Crystal & Space group & Case & Functional & ΔE vs. the undeformed cell [meV atom⁻¹] & Applied uniaxial stress (σ > 0 for tension) [GPa] \\
\hline
K2ThBr6 & P-31m & +2% uniaxial strain along [11-20], other dimensions held & r2SCAN+rVV10+SOC & 0.939 & 0.380 \\